DFT results

Compound, Case, Functional, Remark, log10 of the ratio of the uptake rate on Ru(0001) to that on Si3N4 at 150 °C, log10 of the ratio of the uptake rate on Ru(0001) to that on Si3N4 at 250 °C, log10 of the ratio of the uptake rate on Ru(0001) to that on Si3N4 at 350 °C
bare Ru(0001) versus amorphous Si3N4 with 4.3 NH2 and 4.3 NH per nm², "initial uptake of bis(ethylcyclopentadienyl)ruthenium after the inhibitor acetic acid (100 Pa; a layer with a one-molecule gap in each cell wherever it stays), precursor at 10 Pa", transition-state theory on r2SCAN+rVV10 (no better than guessing on published processes), "this method missed its lab check on sticking probabilities; first steps on ideal surfaces, not a film's selectivity; one patch of a glass that a learned potential made; the slab has a lower form; this approach missed its lab check on selectivity; uptake on Ru(0001) is rough; uptake on Si3N4 is rough", 23.4, 18.8, 15.8